Crystal	Symmetry	Case	Method	Remark	Defect relaxation volume for q = 0 [Å3]
InGaZnO4	P2/m	vacancy–vacancy complex (V_Ga–V_O), cation-ordered cell, minimum-energy defect configuration for every charge state	HSE06 hybrid DFT	not checked against measurements	4.5